Formula; Case; Theory; Remark; In 1s BE shift (initial state only) vs. mean In BE of the defect-free film [eV]; Initial-state ΔBE(In 1s) vs. the same atom without the defect [eV]
amorphous In-Ga-Zn oxide (In:Ga:Zn = 1:3:6); "In atom (bonded to 6 O; 2.98 Å from the defect) at interstitial H (charge -1; as a hydroxyl; nearest metals Ga at 2.5 Å, Zn at 2.5 Å, In at 3.0 Å, In at 3.0 Å and Ga at 3.0 Å)"; r2SCAN meta-GGA; "not checked against measurements; a learned potential made the glass; it may ionize in a larger cell; metals trap two of the electrons, and in HSE06 such forms are almost never as stable as charge +1; without the cell's charged background, about 0.2 eV higher per unit of positive charge; with the core hole its sign may differ"; -0.37; 0.07
a-In₂O₃; "In atom (bonded to 5 O and 1 H; to 6 O without the defect; 2.17 Å from the defect) at an O vacancy holding two H (charge 0; as two H on metals; the missing O was bonded to 4 In; nearest metals In at 2.0 Å, In at 2.2 Å, In at 2.3 Å, In at 2.4 Å and In at 3.3 Å)"; r2SCAN meta-GGA; "not checked against measurements; a learned potential made the glass; with the core hole its sign may differ"; 0.08; 0.39
amorphous In-Zn oxide (In:Zn = 1:3); "In atom (bonded to 4 O; 3.70 Å from the defect) at an O vacancy (charge +2; the missing O was bonded to 4 Zn; nearest metals Zn at 1.9 Å, Zn at 2.1 Å, Zn at 2.4 Å, Zn at 2.9 Å and Zn at 2.9 Å)"; r2SCAN meta-GGA; "not checked against measurements; a learned potential made the glass; without the cell's charged background, about 0.2 eV higher per unit of positive charge; with the core hole its sign may differ"; 0.52; 0.05
amorphous phase of In-Ga-Zn-O with 3:1:2 cation stoichiometry; "In atom (bonded to 5 O; to 6 O without the defect; 2.35 Å from the defect) at an O vacancy (charge +2; the missing O was bonded to 4 In; nearest metals In at 2.3 Å, In at 2.4 Å, In at 2.5 Å, In at 2.6 Å and Ga at 3.5 Å)"; r2SCAN meta-GGA; "not checked against measurements; a learned potential made the glass; without the cell's charged background, about 0.2 eV higher per unit of positive charge; with the core hole its sign may differ"; 0.48; 0.49
amorphous In-Ga-Zn oxide (In:Ga:Zn = 5:1:6); "In atom (bonded to 6 O; 3.36 Å from the defect) at interstitial H (charge -1; as H on metal; nearest metals Zn at 1.6 Å, Zn at 1.7 Å, In at 3.1 Å, In at 3.4 Å and Zn at 3.4 Å)"; r2SCAN meta-GGA; "not checked against measurements; a learned potential made the glass; usually not the lowest form at this charge; includes a lasting rearrangement of the glass; without the cell's charged background, about 0.2 eV higher per unit of positive charge; with the core hole its sign may differ"; 0.22; 0.24
indium zinc oxide (amorphous, 2 In per 1 Zn); "In atom (bonded to 5 O; 2.85 Å from the defect) at interstitial H (charge +1; as a hydroxyl; nearest metals Zn at 2.5 Å, In at 2.6 Å, In at 2.6 Å, Zn at 2.7 Å and In at 2.8 Å)"; r2SCAN meta-GGA; "not checked against measurements; a learned potential made the glass; without the cell's charged background, about 0.2 eV higher per unit of positive charge; with the core hole its sign may differ"; 0.14; 0.12
amorphous phase of In-Ga-Zn-O with 2:1:2 cation stoichiometry; "In atom (bonded to 5 O; 3.30 Å from the defect) at an O vacancy (charge +2; the missing O was bonded to 2 In, 1 Ga and 1 Zn; nearest metals Ga at 2.1 Å, Zn at 2.4 Å, In at 2.4 Å, In at 2.7 Å and Ga at 3.0 Å)"; r2SCAN meta-GGA; "not checked against measurements; a learned potential made the glass; includes a lasting rearrangement of the glass; without the cell's charged background, about 0.2 eV higher per unit of positive charge; with the core hole its sign may differ"; -0.16; -0.01
indium gallium oxide (amorphous, 2 In per 1 Ga); "In atom (bonded to 6 O and 1 H; to 6 O without the defect; 2.27 Å from the defect) at interstitial H (charge -1; as H on metal; nearest metals In at 1.8 Å, In at 2.3 Å, Ga at 2.5 Å, In at 3.2 Å and Ga at 3.5 Å)"; r2SCAN meta-GGA; "not checked against measurements; a learned potential made the glass; usually not the lowest form at this charge; without the cell's charged background, about 0.2 eV higher per unit of positive charge; with the core hole its sign may differ"; 0.02; 0.01